DFT results

r²SCAN+rVV10 run on (101) surface of α-cristobalite SiO2 with 4.9 Q³ silanols/nm², band of the torsion of OH bonded to Si (2 modes per cell) at the reacting site before the step Hf-O-H* + ZrCl4 → Hf-O-ZrCl3* + HCl (earlier: HfCl4 binds at O-H and loses Cl as HCl, then H2O replaces the grafted group's Cl with OH, releasing HCl (three times)), simulation cell of 1.6 nm² (remark: such values missed their lab check in r2SCAN+rVV10) finished: harmonic frequency ω of the band's lowest-frequency mode = 814 1/cm, harmonic wave number of the uppermost mode in the band = 839 1/cm, harmonic infrared absorption frequency for surface-normal polarisation = 816 1/cm, harmonic IR band position for light polarized parallel to the surface = 829 1/cm
r²SCAN+rVV10 run on silicon (001) (clean, 2x1 reconstruction), band of the bend of SiH bonded to three Si (2 modes per cell) at the reacting site after the step Ge2H6(g) → Ge2H5* + H* (at neighbouring atoms of two dimers in one row (bare Si and bare Si)), simulation cell of 2.4 nm² (remark: the product may have lower forms) finished: harmonic frequency ω of the band's lowest-frequency mode = 621 1/cm, harmonic wave number of the uppermost mode in the band = 636 1/cm